First-principles data

We ran HSE06+D3 on Ga(NH3)H3 (space group Cmc21) and found that its ΔHf is -0.2 eV atom⁻¹.
We ran DFT (r2SCAN) on hexagonal P7Ru12Sc2 (space group P-6) and found that its ΔHf is -0.8 eV atom⁻¹.
We ran DFT (r2SCAN) on LuAuSn (space group F-43m) and found that its ΔHf is -0.9 eV atom⁻¹.
When orthorhombic Ga2Rh3Y (space group Imma) is calculated with r²SCAN+rVV10, the ΔHf is -0.8 eV atom⁻¹.
When Ir2TaAl (space group I4/mmm) is calculated with DFT (PBEsol), the ΔHf is -0.7 eV atom⁻¹.
When Li2FeIO6 (space group R-3) is calculated with r²SCAN+U, the ΔHf is -1.4 eV atom⁻¹.
We ran rev-vdW-DF2 on Hf2IrSi (space group Amm2) and found that its ΔHf is -0.9 eV atom⁻¹.
When hexagonal Be2Ni3Y (space group P6/mmm) is calculated with r²SCAN+rVV10, the ΔHf is -0.3 eV atom⁻¹.
When trigonal As4Sr2Y5 (space group P-3m1) is calculated with DFT (PBEsol), the ΔHf is -1.1 eV atom⁻¹.
When cubic CoCuSi2 (space group Fm-3m) is calculated with r²SCAN+rVV10, the ΔHf is 0.1 eV atom⁻¹.
When orthorhombic HgTeO3 (mercury(II) tellurite) (space group Pnma) is calculated with DFT (r2SCAN), the ΔHf is -0.8 eV atom⁻¹. Experiment gives HgTeO3 (phase not stated) a formation enthalpy of -441.62 kJ/mol, or -0.91542 eV/atom.
When SeIBr (space group Cm) is calculated with r²SCAN+rVV10, the ΔHf is 0.0 eV atom⁻¹.
We ran r²SCAN+rVV10 on orthorhombic Ag2BaSnTe4 (space group I222) and found that its ΔHf is -0.6 eV atom⁻¹.
When hexagonal As2NaSn2 (space group P6_3/mmc) is calculated with r²SCAN+rVV10, the ΔHf is -0.3 eV atom⁻¹.
When tetragonal Hf2SbTi (space group I-4) is calculated with DFT (r2SCAN), the ΔHf is -0.4 eV atom⁻¹.
When orthorhombic Ca3LiSbSn (space group Pmc2_1) is calculated with DFT (r2SCAN), the ΔHf is -0.9 eV atom⁻¹.
When orthorhombic HgS3Zn2 (space group Imm2) is calculated with r²SCAN+rVV10, the ΔHf is -0.7 eV atom⁻¹.
We ran r²SCAN+rVV10 on orthorhombic BaHo2S4 (space group Pnma) and found that its ΔHf is -2.5 eV atom⁻¹.
When monoclinic Ag2Ga2HgTe5 (space group Cm) is calculated with HSE06+D3, the ΔHf is -0.3 eV atom⁻¹.
We ran r²SCAN+rVV10 on tetragonal Bi4Hg3Na2Pb (space group P4/mmm) and found that its ΔHf is -0.1 eV atom⁻¹.
We ran r²SCAN+rVV10 on cubic Ba3GeO (space group Pm-3m) and found that its ΔHf is -1.5 eV atom⁻¹.
We ran DFT (r2SCAN) on CsKO2 (space group P63/mmc) and found that its ΔHf is -1.1 eV atom⁻¹.
When orthorhombic NbO5V (space group Pna2_1) is calculated with DFT (r2SCAN), the ΔHf is -2.7 eV atom⁻¹.
When tetragonal Be4C4LaTh (space group P4/mmm) is calculated with DFT (r2SCAN), the ΔHf is -0.2 eV atom⁻¹.
When B6O (space group R-3m) is calculated with DFT (r2SCAN), the ΔHf is -0.8 eV atom⁻¹.
When monoclinic O13V4W (space group Pm) is calculated with DFT (r2SCAN), the ΔHf is -2.4 eV atom⁻¹.
We ran DFT (r2SCAN) on orthorhombic Al7Ga2 (space group Cmmm) and found that its ΔHf is 0.0 eV atom⁻¹.
We ran DFT (r2SCAN) on Na2(NO3)I (space group R32) and found that its ΔHf is -1.1 eV atom⁻¹.
When trigonal Ba11F21Sb3Te5 (space group P3m1) is calculated with HSE06+D3, the ΔHf is -3.3 eV atom⁻¹.
When trigonal B3Ga2N3Te2 (space group P3) is calculated with HSE06+D3, the ΔHf is -0.9 eV atom⁻¹.
When ThAuAl (space group P-62m) is calculated with DFT (r2SCAN), the ΔHf is -0.7 eV atom⁻¹.
We ran r²SCAN+rVV10 on monoclinic CuMoO6V (space group Cm) and found that its ΔHf is -2.0 eV atom⁻¹.